Relaxed structures from a DFT study of Ir(hfac)(CO)2 adsorbed on Ir(111) precovered with 5.0 O per nm²

They can include metastable forms and reference structures, such as a clean host or a free molecule. Learned potentials proposed many of the starting structures, and made any amorphous part.

A slab (C7F6HIr151O12), relaxed in rev-vdW-DF2 with the first 100 atoms held:
177
Lattice="13.643 0 0 -6.8215 11.8152 0 0 0 30" pbc="T T F"
Ir 1.364 0.788 6
Ir 4.093 0.788 6
Ir 6.821 0.788 6
Ir 9.55 0.788 6
Ir 12.279 0.788 6
Ir 0 3.151 6
Ir 2.729 3.151 6
Ir 5.457 3.151 6
Ir 8.186 3.151 6
Ir 10.914 3.151 6
Ir -1.364 5.514 6
Ir 1.364 5.514 6
Ir 4.093 5.514 6
Ir 6.822 5.514 6
Ir 9.55 5.514 6
Ir -2.729 7.877 6
Ir 0 7.877 6
Ir 2.729 7.877 6
Ir 5.457 7.877 6
Ir 8.186 7.877 6
Ir -4.093 10.24 6
Ir -1.364 10.24 6
Ir 1.364 10.24 6
Ir 4.093 10.24 6
Ir 6.822 10.24 6
Ir 0 0 8.228
Ir 2.729 0 8.228
Ir 5.457 0 8.228
Ir 8.186 0 8.228
Ir 10.914 0 8.228
Ir -1.364 2.363 8.228
Ir 1.364 2.363 8.228
Ir 4.093 2.363 8.228
Ir 6.822 2.363 8.228
Ir 9.55 2.363 8.228
Ir -2.729 4.726 8.228
Ir 0 4.726 8.228
Ir 2.729 4.726 8.228
Ir 5.457 4.726 8.228
Ir 8.186 4.726 8.228
Ir -4.093 7.089 8.228
Ir -1.364 7.089 8.228
Ir 1.364 7.089 8.228
Ir 4.093 7.089 8.228
Ir 6.821 7.089 8.228
Ir -5.457 9.452 8.228
Ir -2.729 9.452 8.228
Ir 0 9.452 8.228
Ir 2.729 9.452 8.228
Ir 5.457 9.452 8.228
Ir 0 1.575 10.456
Ir 2.729 1.575 10.456
Ir 5.457 1.575 10.456
Ir 8.186 1.575 10.456
Ir 10.914 1.575 10.456
Ir -1.364 3.938 10.456
Ir 1.364 3.938 10.456
Ir 4.093 3.938 10.456
Ir 6.822 3.938 10.456
Ir 9.55 3.938 10.456
Ir -2.729 6.301 10.456
Ir 0 6.301 10.456
Ir 2.729 6.301 10.456
Ir 5.457 6.301 10.456
Ir 8.186 6.301 10.456
Ir -4.093 8.665 10.456
Ir -1.364 8.665 10.456
Ir 1.364 8.665 10.456
Ir 4.093 8.665 10.456
Ir 6.821 8.665 10.456
Ir -5.457 11.027 10.456
Ir -2.729 11.027 10.456
Ir 0 11.027 10.456
Ir 2.729 11.027 10.456
Ir 5.457 11.027 10.456
Ir 1.364 0.788 12.684
Ir 4.093 0.788 12.684
Ir 6.821 0.788 12.684
Ir 9.55 0.788 12.684
Ir 12.279 0.788 12.684
Ir 0 3.151 12.684
Ir 2.729 3.151 12.684
Ir 5.457 3.151 12.684
Ir 8.186 3.151 12.684
Ir 10.914 3.151 12.684
Ir -1.364 5.514 12.684
Ir 1.364 5.514 12.684
Ir 4.093 5.514 12.684
Ir 6.822 5.514 12.684
Ir 9.55 5.514 12.684
Ir -2.729 7.877 12.684
Ir 0 7.877 12.684
Ir 2.729 7.877 12.684
Ir 5.457 7.877 12.684
Ir 8.186 7.877 12.684
Ir -4.093 10.24 12.684
Ir -1.364 10.24 12.684
Ir 1.364 10.24 12.684
Ir 4.093 10.24 12.684
Ir 6.822 10.24 12.684
Ir 5.464 0.011 14.901
Ir 8.189 -0.001 14.919
Ir 10.912 0.002 14.877
Ir 13.632 0.004 14.915
Ir -1.342 2.376 14.937
Ir 1.368 2.367 14.875
Ir 4.077 2.353 14.904
Ir 6.822 2.357 14.875
Ir 9.552 2.357 14.882
Ir 0.003 4.728 14.875
Ir 2.735 4.727 14.924
Ir 5.467 4.718 14.905
Ir 8.176 4.744 14.94
Ir 10.906 4.714 14.916
Ir -4.092 7.086 14.938
Ir -1.365 7.11 14.895
Ir 1.353 7.076 14.905
Ir 4.095 7.098 14.908
Ir 6.836 7.09 14.887
Ir -2.748 9.441 14.914
Ir 5.45 9.44 14.917
Ir -5.453 9.457 14.91
Ir 0.014 9.45 14.902
Ir 2.725 9.455 14.87
Ir -4.075 11.804 14.894
Ir 6.823 8.663 17.047
Ir 2.735 1.539 17.12
Ir 5.425 1.575 17.123
Ir 10.93 1.569 17.069
Ir 9.552 3.907 17.1
Ir 4.043 3.952 17.133
Ir 2.721 6.248 17.123
Ir -2.698 6.302 17.077
Ir -0.025 6.316 17.118
Ir 5.474 6.299 17.067
Ir 1.359 8.633 17.123
Ir -1.337 8.684 17.107
Ir -5.452 11.032 17.079
Ir -2.696 11.032 17.115
Ir 5.459 11.021 17.107
Ir 0.059 11.054 17.133
Ir -0.042 1.512 17.205
Ir 8.207 1.498 17.162
Ir -1.438 3.931 17.213
Ir 1.442 3.979 17.164
Ir 6.813 3.953 17.191
Ir 4.141 8.632 17.193
Ir 2.685 11.066 17.164
Ir 8.184 6.266 17.297
Ir -4.076 8.693 17.308
O 5.37 3.135 18.44
O 8.233 3.065 18.43
O 0.065 3.184 18.387
O 2.697 7.817 18.435
O -1.315 10.266 18.43
O 4.075 10.308 18.437
O 1.416 0.739 18.461
O -1.374 5.578 18.475
C 8.455 6.066 19.235
Ir 7.858 8.029 19.332
C -3.816 8.65 19.26
O 8.772 5.378 20.136
O 6.189 7.249 20.228
O -3.098 8.805 20.179
O 7.516 9.811 20.291
F 12.626 0.508 20.483
F 3.896 6.037 20.596
C 5.329 7.921 20.896
C 6.456 10.095 20.945
C 5.372 9.269 21.241
C 4.167 7.054 21.427
C 6.411 11.563 21.427
F 0.817 0.23 21.64
F 3.049 7.783 21.602
H 4.542 9.686 21.807
F 4.525 6.537 22.628
F 5.697 11.678 22.568

A slab (C7F6HIr151O12), relaxed in rev-vdW-DF2 with the first 100 atoms held:
177
Lattice="13.643 0 0 -6.8215 11.8152 0 0 0 32.5" pbc="T T F"
Ir 1.364 0.788 6
Ir 4.093 0.788 6
Ir 6.821 0.788 6
Ir 9.55 0.788 6
Ir 12.279 0.788 6
Ir 0 3.151 6
Ir 2.729 3.151 6
Ir 5.457 3.151 6
Ir 8.186 3.151 6
Ir 10.914 3.151 6
Ir -1.364 5.514 6
Ir 1.364 5.514 6
Ir 4.093 5.514 6
Ir 6.822 5.514 6
Ir 9.55 5.514 6
Ir -2.729 7.877 6
Ir 0 7.877 6
Ir 2.729 7.877 6
Ir 5.457 7.877 6
Ir 8.186 7.877 6
Ir -4.093 10.24 6
Ir -1.364 10.24 6
Ir 1.364 10.24 6
Ir 4.093 10.24 6
Ir 6.822 10.24 6
Ir 0 0 8.228
Ir 2.729 0 8.228
Ir 5.457 0 8.228
Ir 8.186 0 8.228
Ir 10.914 0 8.228
Ir -1.364 2.363 8.228
Ir 1.364 2.363 8.228
Ir 4.093 2.363 8.228
Ir 6.822 2.363 8.228
Ir 9.55 2.363 8.228
Ir -2.729 4.726 8.228
Ir 0 4.726 8.228
Ir 2.729 4.726 8.228
Ir 5.457 4.726 8.228
Ir 8.186 4.726 8.228
Ir -4.093 7.089 8.228
Ir -1.364 7.089 8.228
Ir 1.364 7.089 8.228
Ir 4.093 7.089 8.228
Ir 6.821 7.089 8.228
Ir -5.457 9.452 8.228
Ir -2.729 9.452 8.228
Ir 0 9.452 8.228
Ir 2.729 9.452 8.228
Ir 5.457 9.452 8.228
Ir 0 1.575 10.456
Ir 2.729 1.575 10.456
Ir 5.457 1.575 10.456
Ir 8.186 1.575 10.456
Ir 10.914 1.575 10.456
Ir -1.364 3.938 10.456
Ir 1.364 3.938 10.456
Ir 4.093 3.938 10.456
Ir 6.822 3.938 10.456
Ir 9.55 3.938 10.456
Ir -2.729 6.301 10.456
Ir 0 6.301 10.456
Ir 2.729 6.301 10.456
Ir 5.457 6.301 10.456
Ir 8.186 6.301 10.456
Ir -4.093 8.665 10.456
Ir -1.364 8.665 10.456
Ir 1.364 8.665 10.456
Ir 4.093 8.665 10.456
Ir 6.821 8.665 10.456
Ir -5.457 11.027 10.456
Ir -2.729 11.027 10.456
Ir 0 11.027 10.456
Ir 2.729 11.027 10.456
Ir 5.457 11.027 10.456
Ir 1.364 0.788 12.684
Ir 4.093 0.788 12.684
Ir 6.821 0.788 12.684
Ir 9.55 0.788 12.684
Ir 12.279 0.788 12.684
Ir 0 3.151 12.684
Ir 2.729 3.151 12.684
Ir 5.457 3.151 12.684
Ir 8.186 3.151 12.684
Ir 10.914 3.151 12.684
Ir -1.364 5.514 12.684
Ir 1.364 5.514 12.684
Ir 4.093 5.514 12.684
Ir 6.822 5.514 12.684
Ir 9.55 5.514 12.684
Ir -2.729 7.877 12.684
Ir 0 7.877 12.684
Ir 2.729 7.877 12.684
Ir 5.457 7.877 12.684
Ir 8.186 7.877 12.684
Ir -4.093 10.24 12.684
Ir -1.364 10.24 12.684
Ir 1.364 10.24 12.684
Ir 4.093 10.24 12.684
Ir 6.822 10.24 12.684
Ir 2.728 0.018 14.912
Ir 5.459 0.001 14.885
Ir 10.916 0.016 14.901
Ir -1.353 2.365 14.906
Ir 1.359 2.368 14.878
Ir 4.093 2.35 14.922
Ir 6.822 2.378 14.906
Ir 9.539 2.356 14.902
Ir -2.722 4.736 14.905
Ir 0 4.727 14.925
Ir 2.724 4.73 14.887
Ir 5.441 4.72 14.908
Ir 8.199 4.719 14.903
Ir -1.365 7.084 14.881
Ir 1.363 7.083 14.89
Ir 4.106 7.097 14.915
Ir 6.82 7.089 14.88
Ir 9.537 7.081 14.906
Ir -2.715 9.443 14.911
Ir 2.717 9.44 14.907
Ir -5.44 9.462 14.921
Ir -0.008 9.458 14.922
Ir 5.455 9.452 14.882
Ir 1.376 11.807 14.908
Ir 6.81 11.804 14.906
Ir -0.021 1.544 17.132
Ir 5.468 1.582 17.134
Ir 8.183 1.575 17.121
Ir 10.918 1.586 17.118
Ir 4.091 3.925 17.109
Ir 9.562 3.933 17.123
Ir -1.314 3.965 17.139
Ir 6.826 3.953 17.116
Ir -2.764 6.299 17.129
Ir 2.782 6.331 17.072
Ir 5.423 6.333 17.149
Ir 8.169 6.285 17.117
Ir 4.103 8.62 17.145
Ir -4.135 8.684 17.132
Ir 1.349 8.666 17.107
Ir 6.866 8.687 17.073
Ir -5.459 10.982 17.128
Ir -2.721 11.029 17.078
Ir 0.013 11.036 17.129
Ir 2.743 11.023 17.119
Ir 5.432 11.019 17.115
Ir 2.79 1.552 17.211
Ir 1.324 3.991 17.165
Ir 0.03 6.24 17.169
Ir -1.352 8.725 17.215
O 1.324 0.733 18.431
O 2.698 3.234 18.444
O 10.939 3.166 18.44
O 6.792 5.528 18.443
O 0.058 7.814 18.449
O -2.8 7.872 18.433
O 4.087 10.212 18.445
O 6.826 0.795 18.458
O 3.761 5.273 20.602
O 0.22 2.883 20.653
C 2.735 5.313 21.127
C 0.575 3.857 21.158
Ir 1.102 5.425 21.976
O -0.701 5.568 22.923
O 1.665 7.158 22.89
F 2.03 9.903 23.154
C -1.066 6.491 23.719
C 0.961 7.856 23.695
F 10.533 5.254 23.792
F -3.236 7.424 24.006
C -0.336 7.607 24.135
C 1.71 9.105 24.193
C -2.49 6.329 24.288
H -0.799 8.305 24.828
F 2.853 8.745 24.814
F 0.972 9.828 25.064
F -2.438 6.209 25.639

A slab (C7F6HIr151O12), relaxed in rev-vdW-DF2 with the first 100 atoms held:
177
Lattice="13.643 0 0 -6.8215 11.8152 0 0 0 32.5" pbc="T T F"
Ir 1.364 0.788 6
Ir 4.093 0.788 6
Ir 6.821 0.788 6
Ir 9.55 0.788 6
Ir 12.279 0.788 6
Ir 0 3.151 6
Ir 2.729 3.151 6
Ir 5.457 3.151 6
Ir 8.186 3.151 6
Ir 10.914 3.151 6
Ir -1.364 5.514 6
Ir 1.364 5.514 6
Ir 4.093 5.514 6
Ir 6.822 5.514 6
Ir 9.55 5.514 6
Ir -2.729 7.877 6
Ir 0 7.877 6
Ir 2.729 7.877 6
Ir 5.457 7.877 6
Ir 8.186 7.877 6
Ir -4.093 10.24 6
Ir -1.364 10.24 6
Ir 1.364 10.24 6
Ir 4.093 10.24 6
Ir 6.822 10.24 6
Ir 0 0 8.228
Ir 2.729 0 8.228
Ir 5.457 0 8.228
Ir 8.186 0 8.228
Ir 10.914 0 8.228
Ir -1.364 2.363 8.228
Ir 1.364 2.363 8.228
Ir 4.093 2.363 8.228
Ir 6.822 2.363 8.228
Ir 9.55 2.363 8.228
Ir -2.729 4.726 8.228
Ir 0 4.726 8.228
Ir 2.729 4.726 8.228
Ir 5.457 4.726 8.228
Ir 8.186 4.726 8.228
Ir -4.093 7.089 8.228
Ir -1.364 7.089 8.228
Ir 1.364 7.089 8.228
Ir 4.093 7.089 8.228
Ir 6.821 7.089 8.228
Ir -5.457 9.452 8.228
Ir -2.729 9.452 8.228
Ir 0 9.452 8.228
Ir 2.729 9.452 8.228
Ir 5.457 9.452 8.228
Ir 0 1.575 10.456
Ir 2.729 1.575 10.456
Ir 5.457 1.575 10.456
Ir 8.186 1.575 10.456
Ir 10.914 1.575 10.456
Ir -1.364 3.938 10.456
Ir 1.364 3.938 10.456
Ir 4.093 3.938 10.456
Ir 6.822 3.938 10.456
Ir 9.55 3.938 10.456
Ir -2.729 6.301 10.456
Ir 0 6.301 10.456
Ir 2.729 6.301 10.456
Ir 5.457 6.301 10.456
Ir 8.186 6.301 10.456
Ir -4.093 8.665 10.456
Ir -1.364 8.665 10.456
Ir 1.364 8.665 10.456
Ir 4.093 8.665 10.456
Ir 6.821 8.665 10.456
Ir -5.457 11.027 10.456
Ir -2.729 11.027 10.456
Ir 0 11.027 10.456
Ir 2.729 11.027 10.456
Ir 5.457 11.027 10.456
Ir 1.364 0.788 12.684
Ir 4.093 0.788 12.684
Ir 6.821 0.788 12.684
Ir 9.55 0.788 12.684
Ir 12.279 0.788 12.684
Ir 0 3.151 12.684
Ir 2.729 3.151 12.684
Ir 5.457 3.151 12.684
Ir 8.186 3.151 12.684
Ir 10.914 3.151 12.684
Ir -1.364 5.514 12.684
Ir 1.364 5.514 12.684
Ir 4.093 5.514 12.684
Ir 6.822 5.514 12.684
Ir 9.55 5.514 12.684
Ir -2.729 7.877 12.684
Ir 0 7.877 12.684
Ir 2.729 7.877 12.684
Ir 5.457 7.877 12.684
Ir 8.186 7.877 12.684
Ir -4.093 10.24 12.684
Ir -1.364 10.24 12.684
Ir 1.364 10.24 12.684
Ir 4.093 10.24 12.684
Ir 6.822 10.24 12.684
Ir 2.728 0.017 14.912
Ir 5.459 0.001 14.886
Ir 10.915 0.016 14.901
Ir -1.353 2.365 14.906
Ir 1.36 2.367 14.878
Ir 4.093 2.351 14.923
Ir 6.822 2.379 14.906
Ir 9.539 2.356 14.903
Ir -2.723 4.737 14.906
Ir 0 4.727 14.923
Ir 2.724 4.73 14.888
Ir 5.441 4.72 14.908
Ir 8.199 4.719 14.903
Ir -1.365 7.083 14.879
Ir 1.363 7.083 14.888
Ir 4.107 7.096 14.915
Ir 6.82 7.088 14.881
Ir 9.537 7.081 14.906
Ir -2.715 9.444 14.911
Ir 2.718 9.441 14.906
Ir -5.44 9.462 14.923
Ir -0.007 9.458 14.921
Ir 5.456 9.452 14.882
Ir 1.376 11.808 14.908
Ir 6.81 11.804 14.906
Ir -0.02 1.544 17.133
Ir 5.468 1.583 17.135
Ir 8.183 1.576 17.122
Ir 10.918 1.586 17.118
Ir 4.091 3.925 17.113
Ir 9.561 3.933 17.124
Ir -1.314 3.965 17.138
Ir 6.825 3.953 17.116
Ir -2.763 6.301 17.129
Ir 2.782 6.331 17.072
Ir 5.422 6.332 17.15
Ir 8.17 6.284 17.118
Ir 4.103 8.621 17.144
Ir -4.135 8.683 17.132
Ir 1.352 8.667 17.102
Ir 6.866 8.687 17.073
Ir -5.46 10.983 17.129
Ir -2.721 11.029 17.079
Ir 0.012 11.036 17.128
Ir 2.742 11.023 17.12
Ir 5.432 11.02 17.115
Ir 2.79 1.551 17.212
Ir 1.324 3.991 17.165
Ir 0.029 6.238 17.159
Ir -1.354 8.725 17.206
O 1.324 0.734 18.433
O 2.697 3.236 18.441
O 10.939 3.166 18.439
O 6.793 5.528 18.444
O 0.059 7.817 18.439
O -2.798 7.873 18.439
O 4.087 10.213 18.445
O 6.826 0.794 18.458
F -3.006 10.25 20.408
F -0.099 4.343 20.544
F -0.829 10.229 20.606
F 1.233 6.066 20.731
H -0.093 8.013 20.867
C -1.985 9.914 21.232
C 0.255 5.368 21.351
C -0.967 7.594 21.356
C -2.06 8.423 21.611
C -0.974 6.237 21.676
O -1.903 5.567 22.24
O -3.169 8.117 22.161
F -2.08 10.677 22.34
F 0.77 4.848 22.484
Ir 9.935 6.279 22.871
C 8.305 6.927 23.437
C 9.464 4.615 23.512
O 7.285 7.337 23.785
O 9.175 3.568 23.9
